* Cu$_{4}$ZnCdSi$_{2}$S$_{4}$Se$_{4}$ (P1, no. 1): PET-MAD-S 1.6+D3(BJ) (machine-learned potential) shear modulus (Hill average) 27.84 GPa, Young's modulus (Hill average) 74.35 GPa, highest zone-centre vibration of the computed cell 491.6 cm⁻¹, energy of mixing from Cu2ZnSiS2Se2 and Cu2CdSiS2Se2 in the C2 structure 5.568 meV/atom, Poisson's ratio (Hill average) 0.335, longitudinal speed of sound in a polycrystal 4.782 km/s
* V$_{3}$Cr$_{5}$ (Im$\bar{3}$m, no. 229), Ni-on-Cr substitution (Ni$_\text{Cr}$) (next to 8 Cr), 1/20 substitution: DFT-r2SCAN lattice constant a 5.752 Å, mean distance from the doped site to its 8 nearest neighbours 2.520 Å, change in volume per atom -0.176 %
* RbBeCl$_{3}$ (C2/m, no. 12), neutral Cl-site vacancy (VCl) (4-fold site), supercell of 30 atoms: DFT-PBEsol computed widest gap near the Fermi level 3.835 eV, computed gap between filled and empty levels 1.057 eV
* Hf$_{2}$SiAsTe$_{2}$ (P$\bar{4}$m2, no. 115), nanosheet, layer number N = 1: DFT (LDA) density of states within about 0.2 eV of the Fermi level 0.226 states/eV per atom
* NaMoF$_{6}$ (Fm$\bar{3}$m, no. 225), (001) surface, 4.2 Å thick: DFT-PBEsol (remark: doubtful: the gap is so narrow that the bands may be crossed or inverted) computed band gap 0.14 eV
* MnFe2Co3Ni6 (P2/m), neutral Fe vacancy, 24-atom cell: DFT-PBEsol mean outward shift of the defect site's first shell of neighbours -0.030 Å, largest shift of a host atom 0.057 Å
* Sc4InGa2N7 (I4mm), O substituting for N (site 5 of 7), 14.3% O: rev-vdW-DF2 computed widest gap near the Fermi level 0.643 eV, computed gap between filled and empty levels 0.000 eV
* Zr$_{2}$Pt$_{2}$Ga (C2/c, no. 15): PET-MAD-S 1.6 (machine-learned potential) bulk modulus 160 GPa
* Eu$_{5}$Pd$_{2}$ (C2/c, no. 15), (001) surface, 7.6 Å thick: DFT-PBEsol density of states within about 0.2 eV of the Fermi level 2.534 states/eV per atom, spin polarisation near the Fermi level 74.20 %, largest spin moment on one atom 6.923 μB
* Sn$_{2}$Ge$_{3}$Si$_{3}$ (Amm2, no. 38): DFT-HSE06 computed widest gap near the Fermi level 0.440 eV, computed gap between filled and empty levels 0.440 eV
* WMo2VSe8 (Pmm2), neutral Mo interstitial, 24-atom cell: optB88-vdW (remark: doubtful: the cells may differ in a second way, such as a distortion that only some of them made, so their differences needn't come from the stated change) density of states within about 0.4 eV of the Fermi level 0.290 states/eV per atom
* Ca$_{2}$Ni$_{3}$P$_{4}$ (P$\bar{4}$m2, no. 115), Pt-on-Ni substitution (PtNi) (site 1 of 3), 1/12 substitution: DFT-r2SCAN density of states within about 0.4 eV of the Fermi level 0.471 states/eV per atom